Calculations on the (11-20) surface of Ca2H3Br (P-3m1) (11.6 Å film) with DFT (PBEsol) yield a specific surface energy of 0.6 J/m². With HSE06 hybrid DFT, we obtain for Hf2TaNbO8 (Cmm2) a calculated E_gap of 0.0 eV. Calculations on the (100) surface of tetragonal intermetallic Sc₂ZrIn (I4/mmm) (d_slab = 10.9 Å) with DFT (PBEsol) yield a DOS within ~0.2 eV of E_F of 1.579 states/eV per atom. With HSE06 hybrid DFT, we obtain for a substitutional Cl impurity at the Br site (ClBr) (site 2 of 2) in monoclinic potassium thallium bromide (KTl₂Br₃) (C2/m) (sublattice concentration 1/15) a calculated max. energy gap near E_F of 3.740 eV and a calculated energy gap between occupied and unoccupied states of 3.740 eV. Calculations on monoclinic intermetallic Ti₂Al₅ (C2/m) with r2SCAN meta-GGA yield a calculated E_gap of 0.0 eV. Calculations on neutral interstitial C (Cᵢ) in rhombohedral zirconium titanium molybdenum carbide (Zr₂TiMoC₄) (R3m) (32-atom simulation cell, with respect to the elemental phases) with BEEF-vdW yield an E_f of 3.3 eV. With HSE12s, we obtain for monoclinic zirconium nickel palladium antimonide (Zr₄Ni₇PdSb₄) (Pm) (intermediate pair) (remark: doubtful: it includes the strain energy of another functional's geometry) a defect–defect interaction energy (negative if attractive) of -0.038 eV. With r2SCAN meta-GGA, we obtain for monoclinic gadolinium niobium oxide (GdNbO₄) (P2/c) a mean atomic volume of 13 Å³ per atom.